Calculated properties

C10H24CoN2O16S2 [P-1] by HSE06 -> theoretical minimum vertical gap between the valence and conduction bands 4.33 eV
La3Au2Sn4 [C2/m] by r²SCAN -> electronic density of states at the Fermi level N(EF) 0.62 per eV per atom
AgMnZrS4 [Imma] by r²SCAN -> formation energy relative to the convex hull 18 meV atom⁻¹, cohesive energy (E_coh) 4.49 eV atom⁻¹, mass density 4.31 g/cm^3
C12H20Ge2O2 [P21/c] by r2SCAN+rVV10 shifted to the HSE06 gap -> theoretical excess of the optical onset over the energy gap 1.07 eV, optical absorption edge at 10 μm⁻¹ (direct transitions only) 3.96 eV, direct absorption coefficient at 589 nm 0.00 per μm, theoretical maximum power conversion efficiency of a 0.5 μm thick solar cell from direct absorption 1.5 %
Au5Ga2Al2 [P-1] by r²SCAN -> electronic density of states at the Fermi level N(EF) 0.25 per eV per atom
BeS [P6_3mc] by r2SCAN shifted to the HSE06 gap -> optical absorption edge at 1 μm⁻¹ (direct transitions only) 5.92 eV, theoretical excess of the optical onset over the energy gap 1.72 eV, optical absorption edge at 10 μm⁻¹ (direct transitions only) 6.71 eV, direct absorption coefficient at 589 nm 0.00 per μm, theoretical maximum power conversion efficiency of a 0.5 μm thick solar cell from direct absorption 0.0 %
Ba2CaSe3 [Fddd] by r2SCAN+rVV10 shifted to the HSE06 gap -> theoretical excess of the optical onset over the energy gap 0.32 eV, optical absorption edge at 10 μm⁻¹ (direct transitions only) 3.36 eV, direct absorption coefficient at 589 nm 0.00 per μm, theoretical maximum power conversion efficiency of a 0.5 μm thick solar cell from direct absorption 3.5 %
NbPd14Zn [P4/mmm] by r²SCAN -> zz component of the Nb electric-field-gradient tensor in its principal axis system -2.14 ×10²¹ V/m², niobium electric field gradient (EFG) asymmetry parameter 0.00, Nb NQCC (absolute value) 16.6 MHz, highest Nb NQR frequency 2.76 MHz, zz component of the Zn electric-field-gradient tensor in its principal axis system -0.30 ×10²¹ V/m², zinc electric field gradient (EFG) asymmetry parameter 0.00
Zr2CuAg [P4mm] by r²SCAN -> interband contribution to ε2 at 0.5 eV 9.4, interband contribution to ε2 at 0.75 eV 11, interband contribution to ε2 at 1 eV 19, interband contribution to ε2 at 1.25 eV 23, interband contribution to ε2 at 1.5 eV 27, interband contribution to ε2 at 2 eV 27
Ta2NiS6 [C2/m] by r2SCAN+rVV10 -> interband contribution to ε2 at 3 eV 9.4, interband contribution to ε2 at 5 eV 9.4
A-site ordered spinel LiGaCr4O8 by r2SCAN+U -> formation energy from the elements -2.38 eV atom⁻¹
CaInBi [Cmcm] by HSE06 -> theoretical bandgap 0.00 eV